Cu3InFe2S6 [C2] by DFT (r2SCAN) (remark: not the ground state; doubtful: it includes the strain energy of another functional's geometry) -> ΔE_mix vs. P-4m2 CuInS2 and P-4m2 CuFeS2 -137.3 meV/atom